Computed values

empressite (AgTe), lattice parameters and atomic positions from r2SCAN+rVV10 | r²SCANh | calculated E_g (direct): 0.96 eV [observed: band gap 0.73 eV (orthorhombic)]
Re2Al (I4/mmm, no. 139) | DFT (r2SCAN) | formation energy per atom: -0.30 eV atom⁻¹
beta-SrCN2 (R-3m), on the r2SCAN structure | G₀W₀@PBE | calculated band gap: 5.30 eV
ThO2 (Fm-3m) | HSEsol | calculated E_g (direct): 6.15 eV [observed: optical gap 6.0 eV (approximate value)]